DFT results

Ba-Sr-In compound BaSr3In4 (P4/mmm)
functional: r2SCAN
reflectance (λ = 450 nm): 63 %
reflectance (λ = 550 nm): 57 %
reflectance (λ = 633 nm): 59 %
reflectance (λ = 650 nm): 60 %

sodium copper sulfide (Na3Cu4S4) (Pbam)
functional: r2SCAN
reflectance (λ = 450 nm): 20 %
reflectance (λ = 550 nm): 18 %
reflectance (λ = 633 nm): 15 %
reflectance (λ = 650 nm): 15 %

titanium vanadium tin carbide (TiVSnC) (P-3m1)
functional: r2SCAN
reflectance (λ = 450 nm): 46 %
reflectance (λ = 550 nm): 44 %
reflectance (λ = 633 nm): 47 %
reflectance (λ = 650 nm): 49 %

Ta-Nb-Mn-Fe compound TaNbMnFe (F-43m)
functional: r2SCAN
reflectance (λ = 450 nm): 58 %
reflectance (λ = 550 nm): 61 %
reflectance (λ = 633 nm): 59 %
reflectance (λ = 650 nm): 59 %

scandium selenide (Sc8Se) (P-62m)
functional: r2SCAN
reflectance (λ = 450 nm): 48 %
reflectance (λ = 550 nm): 56 %
reflectance (λ = 633 nm): 53 %
reflectance (λ = 650 nm): 52 %

La-Pt-Cu compound La2Pt5Cu5 (Pmmm)
functional: r2SCAN
reflectance (λ = 450 nm): 56 %
reflectance (λ = 550 nm): 61 %
reflectance (λ = 633 nm): 62 %
reflectance (λ = 650 nm): 62 %

Pt3Al (Pm-3m)
functional: r2SCAN
reflectance (λ = 450 nm): 68 %
reflectance (λ = 550 nm): 62 %
reflectance (λ = 633 nm): 60 %
reflectance (λ = 650 nm): 59 %

La-Pd-Pt-Sn compound La2PdPt4Sn3 (P-4m2)
functional: r2SCAN
reflectance (λ = 450 nm): 41 %
reflectance (λ = 550 nm): 50 %
reflectance (λ = 633 nm): 51 %
reflectance (λ = 650 nm): 51 %

Mg-Rh-Ir-Sn compound Mg3RhIr2Sn3 (P-62m)
functional: r2SCAN
reflectance (λ = 450 nm): 37 %
reflectance (λ = 550 nm): 49 %
reflectance (λ = 633 nm): 53 %
reflectance (λ = 650 nm): 54 %

vanadium chromium ruthenium germanide (VCrRuGe) (F-43m)
functional: r2SCAN
reflectance (λ = 450 nm): 61 %
reflectance (λ = 550 nm): 54 %
reflectance (λ = 633 nm): 53 %
reflectance (λ = 650 nm): 51 %

titanium platinum carbide (Ti6PtC4) (Cmcm)
functional: r2SCAN
reflectance (λ = 450 nm): 48 %
reflectance (λ = 550 nm): 47 %
reflectance (λ = 633 nm): 45 %
reflectance (λ = 650 nm): 45 %

Pd-Ag-Au compound PdAgAu (C2)
functional: r2SCAN
reflectance (λ = 450 nm): 53 %
reflectance (λ = 550 nm): 58 %
reflectance (λ = 633 nm): 60 %
reflectance (λ = 650 nm): 61 %

lanthanum zinc silicide (La3Zn4Si2) (C2/m)
functional: r2SCAN
reflectance (λ = 450 nm): 42 %
reflectance (λ = 550 nm): 49 %
reflectance (λ = 633 nm): 51 %
reflectance (λ = 650 nm): 51 %

Ag-Zn-Ga compound Ag4ZnGa (Pmm2)
functional: r2SCAN
reflectance (λ = 450 nm): 67 %
reflectance (λ = 550 nm): 71 %
reflectance (λ = 633 nm): 77 %
reflectance (λ = 650 nm): 77 %

MnN (P63/mmc)
functional: r2SCAN
reflectance (λ = 450 nm): 41 %
reflectance (λ = 550 nm): 43 %
reflectance (λ = 633 nm): 45 %
reflectance (λ = 650 nm): 45 %

yttrium platinum boride (Y2Pt8B) (Amm2)
functional: r2SCAN
reflectance (λ = 450 nm): 57 %
reflectance (λ = 550 nm): 61 %
reflectance (λ = 633 nm): 65 %
reflectance (λ = 650 nm): 65 %